compound; case; functional; remark; reverse activation energy [eV]
As_2O≡Ga• centre near the interface of Al₂O₃ on Ga-terminated GaAs(001); 0.5 Å into the GaAs from interface 2, the lower cation-terminated (001) face of GaAs against Al2O3, total charge 0, reaction: Ga• + H2O → Ga-OH + H; HISS; "one path at one site in one model; the released atom ends up bonded, not free; the products have a lower arrangement; not checked against measurements"; 0.76